First-principles data

With r2SCAN, we obtain for the chalcopyrite cadmium silicon diarsenide (1 0 3) surface a γ_surf of 0.76 J/m2.
With r2SCAN, we obtain for the tetragonal ordered KGa0.5Al0.5Se2 (1 1 0) surface (space group I-42m) (remark: may be polar) a γ_surf of 1.00 J/m2.
Calculations on the (012) surface of Ca3ScAlSiS8 (space group Pc) with r2SCAN yield a γ_surf of 0.67 J/m2.
With r²SCAN+rVV10, we obtain for the (111) surface of Cs2WO4 (space group Fmm2) a γ_surf of 0.26 J/m2.
With r2SCAN, we obtain for the tetragonal Ni5Pt3 (1 1 0) surface (space group P4/mmm) a γ_surf of 2.18 J/m2.
With r2SCAN, we obtain for the hexagonal LiLa3SiS7 (10-11) surface (space group P63) a γ_surf of 0.82 J/m2.
With r²SCAN+rVV10, we obtain for the tetragonal Mg29In2Te32 (1 0 0) surface (space group P-42m) a γ_surf of 0.76 J/m2.
With r²SCAN+rVV10, we obtain for the (2-10) surface of GdCuHg7Cd3Te4Se8 (space group P1) a γ_surf of 0.30 J/m2.
With r2SCAN, we obtain for the B-type holmium sesquioxide (2 0 -1) surface a γ_surf of 0.97 J/m2.
With r2SCAN, we obtain for the (11-20) facet of trigonal yttrium(III) fluoride (YF3) (space group P-3c1) a γ_surf of 0.67 J/m2.
With r2SCAN, we obtain for the orthorhombic Mg10Ni3O16 (1 1 0) surface (space group Pmmn) (NSP calculation) a γ_surf of 1.19 J/m2.
Calculations on the hexagonal VWC2 (20-21) surface (space group P63/mmc) with r2SCAN yield a γ_surf of 2.83 J/m2.
Calculations on the tetragonal Nb5S2 (0 0 1) surface (space group I4/mmm) with r²SCAN+rVV10 yield a γ_surf of 0.36 J/m2.
Calculations on the orthorhombic LiZrNbN3 (1 0 0) surface (space group Cmcm) with PBEsol yield a γ_surf of 1.27 J/m2.
Calculations on the beta-trizinc diphosphate (1 0 -1) surface (space group P21/c) with r2SCAN yield a γ_surf of 0.75 J/m2.
Calculations on the tetragonal BaCuSeF (1 0 1) surface (space group P4/nmm) with r2SCAN yield a γ_surf of 0.48 J/m2.
With r²SCAN+rVV10, we obtain for the trigonal NbTeSe (0001) surface (space group P-3m1) a γ_surf of 0.16 J/m2.
With r²SCAN+rVV10, we obtain for the hexagonal K2Hg (10-11) surface (space group P63/mmc) a γ_surf of 0.08 J/m2.
Calculations on the hexagonal PdAl3 (11-26) surface (space group P63/mmc) with PBEsol (remark: perhaps lowered by a distortion) yield a γ_surf of 0.69 J/m2.
With r²SCAN+rVV10, we obtain for the monoclinic Ra2AuI3 (2 0 1) surface (space group P21/m) a γ_surf of 0.35 J/m2.
Calculations on the monoclinic Rb2PbS3 (1 1 -1) surface (space group C2/m) with r2SCAN yield a γ_surf of 0.15 J/m2.
With r²SCAN+rVV10, we obtain for the trigonal K2Ba3F8 (0001) surface (space group P-3m1) a γ_surf of 0.23 J/m2.
With r²SCAN+rVV10, we obtain for the orthorhombic BaAg2SiS4 (1 0 1) surface (space group I222) a γ_surf of 0.63 J/m2.
With r²SCAN+rVV10, we obtain for the trigonal Mg5InBi4 (0001) surface (space group P-3m1) a γ_surf of 0.44 J/m2.
With PBEsol, we obtain for the hexagonal ScNbN2 (10-13) surface (space group P63/mmc) a γ_surf of 2.68 J/m2.
With r2SCAN, we obtain for the trigonal CsSc2SbTe2 (0001) surface (space group P-3m1) a γ_surf of 0.37 J/m2.
Calculations on the monoclinic ordered Ba0.5Sr0.5SnSe2 (2 0 -1) surface (space group P2) with r²SCAN+rVV10 yield a γ_surf of 0.32 J/m2.
Calculations on the (001) surface of Mn2FeN3 (space group I4/mmm) with r2SCAN yield a γ_surf of 1.08 J/m2.
With r2SCAN, we obtain for the hexagonal MgAuGa (20-21) surface (space group P-62m) a γ_surf of 0.96 J/m2.
Calculations on the orthorhombic LiSiB6 (1 1 2) surface (space group Imma) with r2SCAN (remark: perhaps lowered by a distortion) yield a γ_surf of 2.08 J/m2.
With r2SCAN, we obtain for the orthorhombic Pd6SiSb (1 0 1) surface (space group Pmc21) a γ_surf of 1.20 J/m2.
With r²SCAN+rVV10, we obtain for the tetragonal RhCuGa2 (1 1 1) surface (space group P4222) a γ_surf of 1.66 J/m2.